First-principles data

BaPb2As2O8 [P1] was studied in HSE06@PBE, where its calculated bandgap energy equals 4.66 eV.
CdMnTe2 [Pmn2_1] was studied in PBE+U (remark: not the ground state), where its largest single-site spin moment (m_max) equals 4.557 μ_B.
ordered Hf0.75Ti0.25O2 [I-42m] was studied in SevenNet-0 (machine-learned potential), where its atomic volume equals 11.0 A^3/atom.
Cl substituting for O (site 2 of 3) in RhIr3O8 [Cmmm] (1 in 16) was studied in DFT-PBEsol, where its unit cell dimension a equals 6.329 angstrom, its cell length b equals 6.539 angstrom, its cell parameter along the c axis equals 6.335 angstrom, its avg. dopant–NN distance (3 neighbors) equals 2.200 angstrom and its volumetric strain based on volume per atom equals 3.751 %.